Computed values

- Hf0.5Zr0.5O2 with the monoclinic P21/c structure, Al acceptors on 6.25% of the cation sublattice, O-site vacancies (1.56%) providing charge compensation, clamped to the polar phase's (111) plane at -1% biaxial strain, in its own lowest orientation, one quasi-random Hf15Zr15Al2O63 cell: DFT (PBEsol) (remark: not checked against measurements; the monoclinic phase is strongly distorted) mean static dielectric constant at fixed strain 25.3, clamped static ε_⊥, with the long axis at approx. 55° and the twofold axis at approx. 55° to the film normal and the normal within its acute angle 24.9, mean optical dielectric constant 5.03, lowest principal low-frequency permittivity at constant strain, electronic plus ionic 17.4, intermediate principal static dielectric constant at constant strain 25.2, maximum principal value of the clamped static dielectric tensor (constant strain) 33.2
- m-phase ZrO2 (P21/c) with a carbon content of 6.25% of all cations, stress-free, one quasi-random Zr30C2O64 cell: r²SCAN+rVV10 mean static dielectric constant at fixed strain 18.4, lowest principal low-frequency permittivity at constant strain, electronic plus ionic 16.1, intermediate principal static dielectric constant at constant strain 19.2, maximum principal value of the clamped static dielectric tensor (constant strain) 19.9
- polar orthorhombic (Pca21) ZrO2 with Fe on 6.25% of the cation sites and compensating vacancies on 1.56% of the O sites, stress-free, one quasi-random Zr30Fe2O63 cell: DFT (PBEsol) mean static dielectric constant at fixed strain 28.0, ε_11^S (static, a = long axis) 23.4, static relative permittivity ε_r along the b axis at constant strain 29.5, ε_cc(0) at fixed strain, c being the polar axis 30.9
- monoclinic (P21/c) HfO2 with Al on 6.25% of the cation sites and compensating vacancies on 1.56% of the O sites, clamped to the polar phase's (111) plane at +2% biaxial strain, in its own lowest orientation, one quasi-random Hf30Al2O63 cell: r²SCAN+rVV10 (remark: not checked against measurements) mean static dielectric constant at fixed strain 18.8, clamped static out-of-plane κ for a long axis about 55° and a 2-fold axis about 55° to the film normal, the normal lying in the obtuse angle 18.4, mean optical dielectric constant 4.62, lowest principal low-frequency permittivity at constant strain, electronic plus ionic 15.6, intermediate principal static dielectric constant at constant strain 18.9, maximum principal value of the clamped static dielectric tensor (constant strain) 22.1
- Y/Ta co-doped tetragonal HfO2 (P42/nmc) with 3.12% Y and 3.12% Ta on the cation sites, stress-free, one quasi-random Hf30YTaO64 cell: DFT (PBEsol) (remark: the same calculation in r2SCAN+rVV10 missed its lab check; the cell is held, and may deform if free) mean static dielectric constant at fixed strain 88.6, lowest principal low-frequency permittivity at constant strain, electronic plus ionic 19.2, intermediate principal static dielectric constant at constant strain 108.4, maximum principal value of the clamped static dielectric tensor (constant strain) 138.2
- rock-salt MgO with 2 Be for Mg in 16 formula units, one quasi-random cell, (001) film clamped to the lattice of TiN, space group P1, pseudocubic axes a ≤ b, single domain at 0 K and fixed strain: DFT-LDA (remark: the same calculation in r2SCAN+rVV10 missed its lab check; r2SCAN+rVV10 misses the rise in permittivity seen in real (Be,Mg)O films) mean zero-frequency dielectric permittivity ε(0) 10.0, out-of-plane static dielectric constant 9.07, static ε_r (E ∥ a) 10.2, static dielectric constant along b 10.8, static permittivity parallel to the c axis 9.07
- Ruddlesden-Popper Sr4Ti3O10 with 4 Sr replaced by Ca per 2 formula units, lowest arrangement found, stress-free, space group Aea2, the ideal Ruddlesden-Popper cell's axes a ≤ b, single domain at 0 K and fixed strain: DFT (PBEsol) (remark: the same calculation in r2SCAN+rVV10 missed its lab check; the Ruddlesden-Popper cell can't hold tilts that may lower it; the cell is polar, so this may be a frozen ferroelectric's response) mean zero-frequency dielectric permittivity ε(0) 98.1, static ε_r (E ∥ a) 128, static dielectric constant along b 128, static permittivity parallel to the c axis 38.7
- Sc-doped polar orthorhombic ZrO2 (Pca2₁) with Sc on 6.25% of cation sites and charge-compensating vacancies on 1.56% of O sites, (111) film at -3% biaxial strain, one quasi-random Zr30Sc2O63 cell: DFT-LDA (remark: not checked against measurements) mean static dielectric constant at fixed strain 24.4, out-of-plane static relative permittivity of the film, strain-clamped 24.7, mean optical dielectric constant 5.46, ε_11^S (static, a = long axis) 19.9, static relative permittivity ε_r along the b axis at constant strain 24.1, ε_cc(0) at fixed strain, c being the polar axis 29.2